DFT results

Crystal & Case & Functional & Remark & Result \\
\hline
nitrogen substituting for oxygen in amorphous indium gallium zinc oxide (In:Ga:Zn = 1:2:1) & O site, original bond lengths 1.85 Å (Ga), 1.94 Å (Zn), 2.27 Å (In) & r²SCAN & a learned potential made the glass; not checked against measurements, and a related check on crystals missed; one site in one model & reaction energy ΔE for V_O (charge 0) + ½N$_{2}$ → filled site (charge -1) with E$_{F}$ at the conduction band minimum (negative if favourable) 0.47 eV; reaction energy ΔE for V_O (charge +2) + ½N$_{2}$ → filled site (charge -1) with E$_{F}$ at the conduction band minimum (negative if favourable) -0.27 eV \\
H/Si(110) surface, H-covered everywhere but the reaction site & reaction GeH4(g) → GeH3* + H* (dissociative adsorption; GeH3 goes to the Si atom and H to the Ge atom) at two bonded surface atoms (bare Si and bare Ge), periodic surface cell, 1.25 nm² & HSE06-D3(BJ)//r²SCAN+rVV10 & r2SCAN+rVV10 missed its lab check on barriers; a lower path may exist; one fragment hasn't reached its own site; other bonds change too & reverse barrier height E$_{b}$,rev 0.98 eV \\